Computed values

1. pristine W(110), ordered monolayer of the carboxylic acid C19H38O2 (R-COOH → RCOO* + ½ H2, R = octadecyl), 4.72 molecules per nm², 1 per cell: optB88-vdW on rev-vdW-DF2 geometries (remark: not checked against measurements; noisy by about 0.05 eV) surface work function prior to functionalisation 5.07 eV
2. amorphous multicomponent oxide with In, Ga and Zn cations in a mole ratio of 10:1:1, Ga atom (bonded to 5 O; 3.34 Å from the defect) at interstitial H (charge -1; as H on metal; nearest metals In at 1.8 Å, In at 1.9 Å, Ga at 3.1 Å, Ga at 3.3 Å and In at 3.3 Å): DFT (r2SCAN) (remark: such values missed their lab check; a learned potential made the glass; usually not the lowest form at this charge; includes a lasting rearrangement of the glass) ⁷¹Ga quadrupolar coupling constant C_Q 21.2 MHz, EFG asymmetry parameter η 0.87
3. antipolar orthorhombic (Pbca) ZrO2 with Al on 12.5% of the cation sites, Ge on 6.25% of the cation sites and compensating vacancies on 3.12% of the O sites, stress-free, one quasi-random Zr26Al4Ge2O62 cell: r2SCAN+rVV10 cell volume per cation 32.91 Å^3
4. a-InGaZnO4 cooled at a rate of 3 × 10¹² K/s, O atom (bonded to 1 In, 1 Ga and 2 Zn; to 1 In, 1 Ga and 1 Zn without the defect; 3.96 Å from the defect) at interstitial H (charge -1; as H on metal; nearest metals Zn at 1.7 Å, Zn at 1.9 Å, In at 2.2 Å, Ga at 2.7 Å and Ga at 3.1 Å): LAK on r2SCAN geometries (remark: such values missed their lab check; a learned potential made the glass; usually not the lowest form at this charge; includes a lasting rearrangement of the glass) ¹⁷O C_Q -2.65 MHz
5. Zn and Hf co-doped wurtzite GaN (8.33% and 8.33% of cation sites, respectively), stress-free, one quasi-random Ga40Zn4Hf4N48 cell, uniform polarization reversal through the layered hexagonal structure: r2SCAN+rVV10 (remark: this method missed its lab check; real films switch at far lower fields) intrinsic coercive field from the maximum slope of the switching path, forward 31.3 MV/cm, intrinsic coercive field from the maximum slope of the switching path, backward 30.3 MV/cm
6. wurtzite gallium nitride, point defect F_N, neutral, F relaxed off the site, like an interstitial beside a vacancy, 1e20 defects/cm³: r2SCAN + T-matrix and Boltzmann transport (remark: this method missed its lab check; rough, as an atom is too loosely held to be harmonic) phonon thermal conductivity normal to the c-axis at 300 K 75.7 W/(m K), lattice thermal conductivity along the c axis at 300 K 76.5 W/(m K)
7. fluorinated (001) surface of monoclinic HfO2 with a bridging F coverage of 7.6 nm⁻²: HSE06 ΔSCF on r2SCAN+rVV10 geometries (remark: its lab check passed, but had no case like this; one of several forms of this termination; the surface is metastable, as it has a lower form) O 1s core ionization energy at an interior site around 5 Å deep (from the vacuum level, calibrated to one experimental peak) 536.48 eV
8. pair of neutral Te and Au atoms in vacuum, lowest electronic state found, spin-unrestricted: scalar-relativistic r2SCAN spin-squared expectation value ⟨S²⟩ at 0.9 Å 0.75, spin-squared expectation value ⟨S²⟩ at 1 Å 0.75, spin-squared expectation value ⟨S²⟩ at 1.1 Å 0.75, spin-squared expectation value ⟨S²⟩ at 1.2 Å 0.76, spin-squared expectation value ⟨S²⟩ at 1.3 Å 0.75, spin-squared expectation value ⟨S²⟩ at 1.4 Å 0.75
9. Y3Ni6Ga2 [Im-3m], r2SCAN structure: DFT (PBEsol) average Fermi velocity 2.24 ×10⁵ m/s
10. pair of neutral Ti and Ni atoms in vacuum, lowest electronic state found, relative to the separate atoms: scalar-relativistic LDA (remark: not checked against measurements) two-body interaction energy at 1.1 Å separation 31.53 eV, two-body interaction energy at 1.2 Å separation 16.10 eV, two-body interaction energy at 1.3 Å separation 6.925 eV, two-body interaction energy at 1.4 Å separation 1.760 eV, two-body interaction energy at 1.5 Å separation -1.256 eV, two-body interaction energy at 1.6 Å separation -2.964 eV
11. Mn_3 cluster on the clean distorted cubic TaN(100) surface, unreacted with the surface: DFT (PBEsol) (remark: the same calculation in r2SCAN+rVV10 missed its lab check; a much lower form may have been missed; rests on an intact structure that is metastable against reacting with the surface; a soft, vacancy-free slab, unlike the real crystal) energy of the heaped or upright form less the flat-lying form 2.24 eV
12. amorphous In-Ga-Zn oxide (In:Ga:Zn = 2:2:1), In atom (bonded to 5 O at 2.02 to 2.27 Å) (the higher in coupling of 2 such), defect-free, quenched sample 4: DFT (r2SCAN) (remark: such values missed their lab check, which had only other elements; a learned potential made the glass) ¹¹⁵In NQCC (C_Q) 286 MHz, EFG asymmetry parameter η 0.53
13. reaction Ru(chd)(CO)2* → Ru(chd)(CO)* + CO* on Ru/Si-terminated CsCl-type RuSi(110), chd: 1,3-cyclohexadiene: optB88-vdW//rev-vdW-DF2 (remark: the same calculation in rev-vdW-DF2 missed its lab check) ETS − EIS, with the adsorbed reactant as initial state 0.12 eV
14. SiOCH, modeled as methylated amorphous SiO2 with 2.8 Si-CH3 and 1.4 OH per nm², reaction [C2H3O2]* + Hf(NMe2)4 → NMe2* + [C2H3O2]Hf(NMe2)3 (Hf(NMe2)4 = tetrakis(dimethylamido)hafnium) at a full inhibitor layer of acetic acid (bound by AcOH + OH* → C2H3O2* + H2O; 0.7 per nm²), 1.45 nm² cell, gas at 10 Pa: transition-state theory on rev-vdW-DF2//r2SCAN+rVV10 (remark: not checked against measurements; a higher saddle may lie on the way; an unconfirmed saddle; one patch of a glass that a learned potential made; the slab may have a lower form; with estimated vibrations) log10(k/s⁻¹) from the adsorbed state at 250 °C -1.8
15. CH3C(CH2)NC(CH2)N/NiSi(111) with mixed Ni/Si termination: r2SCAN+rVV10//rev-vdW-DF2 (remark: the same calculation in rev-vdW-DF2 missed its lab check) formation energy w.r.t. CH4(g) + NH3(g) + H2(g) 4.61 eV
16. bare Ru(0001) surface, band of the antisymmetric C-H stretch of CH3 bonded to C (2 modes per cell) at the reacting site after the step EtSH → SEt* + H* (EtSH dissociates at a bond to H), 1.0 nm² cell: DFT (PBEsol) (remark: such values missed their lab check in r2SCAN+rVV10; the product may have lower forms) intensity-weighted harmonic frequency ΣI_iω_i/ΣI_i 3026 1/cm
17. a-Al2O3 with an OH site density of 7.2 sites/nm², reaction O-H* + Mo(PhEt)2 → O-Mo(PhEt)(PhEt·H)* (Mo(PhEt)2 = bis(ethylbenzene)molybdenum) at a full inhibitor layer of bis(dimethylamino)dimethylsilane (bound by SiMe2(NMe2)2 + H* → SiC4H12N* + C2H7N; 1.8 per nm²), 1.11 nm² cell: HSE06-D3(BJ)//r2SCAN+rVV10 (remark: not checked against measurements; a spectator ligand has slipped on or left its metal; an unconfirmed saddle; crowded by its periodic images; one patch of a glass that a learned potential made; the slab has a lower form) Ea from the adsorbed state 3.39 eV
18. exchange reaction NbF5(g) + TiCl4(g) → NbClF4(g) + TiCl3F(g): collision-limit rate theory on PW6B95-D3(BJ)//ωB97X-D3(BJ) (remark: not checked against measurements; no saddle was found, and the real rate may be far lower; one step's saddle wasn't found in DFT) log10 of an upper bound on the high-pressure-limit rate coefficient in cm³ molecule⁻¹ s⁻¹ at 100 °C -9.8, log10 of an upper bound on the high-pressure-limit rate coefficient in cm³ molecule⁻¹ s⁻¹ at 200 °C -9.7, log10 of an upper bound on the high-pressure-limit rate coefficient in cm³ molecule⁻¹ s⁻¹ at 300 °C -9.6, log10 of an upper bound on the high-pressure-limit rate coefficient in cm³ molecule⁻¹ s⁻¹ at 400 °C -9.6
19. alpha-titanium [P63/mmc, no. 194]: r2SCAN (VASP) (remark: not checked against measurements; the lattice has imaginary phonons at 295 K in one or more functionals) Sharvin conductance per unit area through the (0001) plane 0.674 ×10¹⁵ S/m², Sharvin conductance per unit area through the (10-10) plane 0.586 ×10¹⁵ S/m², Sharvin conductance per unit area through the (11-20) plane 0.601 ×10¹⁵ S/m², Sharvin conductance per unit area through the (10-11) plane 0.611 ×10¹⁵ S/m², orientation-averaged ballistic conductance per unit area 0.622 ×10¹⁵ S/m²
20. gaseous ZnEt(nPr), name: ethyl(propyl)zinc: ωB97M-V//ωB97X-D3(BJ) (remark: not checked against measurements) adiabatic ionisation energy 8.13 eV
21. bare RuAl(110), I atom (bonded to Hf, and to 2 Ru of the surface; one of 2 alike) of intact adsorbed HfI4, coverage 1.00 per nm²: r2SCAN ΔSCF on r2SCAN+rVV10 geometries (remark: not checked against measurements; partly dissociated, with a bond stretched by over 18%) ΔEB(I 3d5/2) relative to Hf-bonded I in HfI4 gas with the surface's pre-adsorption work function added -1.69 eV, ΔBE_initial(I 3d5/2) vs. I bonded to Hf in HfI4(g), with Φ of the adsorbate-free surface added 0.71 eV, electronic relaxation part of the work-function-corrected iodine 3d5/2 XPS shift vs. I attached to Hf in HfI4 vapour (Φ of the adsorbate-free surface added) -2.40 eV
22. Zr5Sn3P [P63/mcm, no. 193], r2SCAN structure: PBEsol + Boltzmann transport with a constant mean free path (remark: the same calculation in r2SCAN missed its lab check; a component's sign depends on the scattering that is assumed) ordinary Hall effect (OHE) coefficient in a weak a-axis magnetic field at 295 K (negative for electrons) 9.72 ×10⁻¹⁰ m³/C, low-field ordinary RH (295 K, H ∥ c) 0.957 ×10⁻¹⁰ m³/C, low-field ordinary Hall constant at 295 K, averaged over field directions (positive if hole-like) 6.80 ×10⁻¹⁰ m³/C
23. 2H-MoSe2 (P63/mmc) with Nb on 12.5% of the Mo sites (2.0×10²¹ cm⁻³), bulk layered crystal, periodic array of neutral dopants, at the undoped r2SCAN+rVV10 lattice, no spin-orbit coupling: HSE06 on r2SCAN+rVV10 geometries (remark: not checked against measurements) shift of the valence band maximum on doping, referenced to the host atomic cores 0.256 eV, spectral weight retained by the valence band edge 90 %, VBM weight on Nb 9.7 %, valence-band-edge spin splitting ΔEv (minority − majority) 0.162 eV, energy shift of the bottom of the conduction band on doping, with the cores of the host atoms lined up 0.097 eV, CBM spectral weight 95 %
24. 4H-SiC [P63mc], Sr on Si's site, 4H polytype, quasi-cubic (k) Si site, charge -2, no free-carrier scattering, averaged over directions: PBEsol (partly with r2SCAN force constants) + T-matrix and Boltzmann transport (remark: the same calculation in r2SCAN missed its lab check on dopants that give free carriers; the defect's scattering is probably a little low; may not be converged in the phonon mesh; from a small supercell, whose images affect the defect strongly) κph (T = 300 K, n_def = 1 × 10¹⁷ cm⁻³) 421 W/(m K), κL at 300 K with 1 × 10¹⁸ defects/cm³ 398 W/(m K), kL (300 K, defect conc. 1e19 cm⁻³) 301 W/(m K), lattice thermal conductivity (LTC) with 1 × 10^20 defects/cm^3 at T = 300 K 134 W/(m K)
25. gas-phase reaction CH3C(O)OH + cyclo[OSiH2OSiH2OSiH2] → CH3C(O)OSiH2OSiH2OSiH2OH, second reactant: a molecular model of a siloxane ring of three Si; surface modeled: silica: transition-state theory with Eckart tunneling on r2SCAN-D4//ωB97X-D3(BJ) (remark: not checked against measurements) common logarithm of the high-pressure limiting rate coefficient in cm³ molecule⁻¹ s⁻¹ at 100 °C -21.6, common logarithm of the high-pressure limiting rate coefficient in cm³ molecule⁻¹ s⁻¹ at 200 °C -20.1, common logarithm of the high-pressure limiting rate coefficient in cm³ molecule⁻¹ s⁻¹ at 300 °C -19.2, common logarithm of the high-pressure limiting rate coefficient in cm³ molecule⁻¹ s⁻¹ at 400 °C -18.5
26. reaction Al(CH3CH(CH2)CH3)F2* → AlF2* + CH3CH(CH2)CH3* on Al/Ni-terminated NiAl(110): rev-vdW-DF2 (remark: this method missed its lab check) ETS − EIS, with the adsorbed reactant as initial state 0.87 eV, energy of the activated complex relative to the reactant in the gas phase -1.04 eV
27. pair of neutral Ar and Bi atoms in vacuum, lowest electronic state found, head-on collision, by centre-of-mass energy: scalar-relativistic ωB97M-V (remark: not checked against measurements; lacks spin-orbit coupling, which matters here) classical turning point at 1 eV 2.690 Å, classical turning point at 3 eV 2.211 Å, classical turning point at 10 eV 1.821 Å, classical turning point at 30 eV 1.509 Å, classical turning point at 100 eV 1.176 Å
28. amorphous Ga-Zn oxide (Ga:Zn = 2:1), O atom (bonded to 2 Ga and 1 Zn; 3.96 Å from the defect) at interstitial H (charge -1; as a hydroxyl; nearest metals Ga at 2.4 Å, Zn at 2.4 Å, Ga at 2.7 Å, Ga at 2.9 Å and Ga at 2.9 Å): HSE06 on r2SCAN geometries (remark: such values missed their lab check; a learned potential made the glass; metals trap two of the electrons, and in HSE06 such forms are almost never as stable as charge +1; includes a lasting rearrangement of the glass) ¹⁷O C_Q 3.78 MHz
29. the gas-phase dissociative ionization e⁻ + NbOCl → NbO⁺ + Cl + 2 e⁻: PBE0-D3(BJ)//ωB97X-D3(BJ) (remark: not checked against measurements) thermochemical reaction threshold ΔE(0 K) 11.68 eV
30. Mg and Nb co-doped wurtzite GaN (25% and 12.5% of cation sites, respectively), stress-free, one quasi-random Ga30Mg12Nb6N48 cell, uniform polarization reversal through the layered hexagonal structure: r2SCAN+rVV10 average anion displacement relative to the cations 1.241 Å, effective charge per anion over the polarization reversal path -3.02 e
31. Ge-O bond breaking by H2O2(aq), without O-O scission, in GeO2 modeled as a Ge(OH)3-OGeH3 cluster, 3 further explicit waters, etchant at 1 mol/L, associative path: ωB97M-V/SMD//B3LYP-D4 (remark: this method missed its lab check; in ωB97M-V/SMD it lies below a neighboring minimum, so is no barrier from that side) free energy of the H-transfer transition state TS3 relative to the isolated reactants at 25 °C 53.3 kJ mol⁻¹
32. I⁻ production by DEA to gas-phase GeBrI3 with GeBrI2 as the neutral fragment: CCSD(T)//ωB97X-D3(BJ) (remark: not checked against measurements) thermochemical reaction threshold ΔE(0 K) -0.63 eV